DFT results

HSE06 on r²SCAN+rVV10 geometries gives an α-In2Se3-type monolayer of In2Te3 (uniform polarization reversal at fixed lattice) (remark: not checked against measurements; may be much lower on another path; not at this method's own saddle) a switching energy barrier of 99.98 meV per 5-atom cell.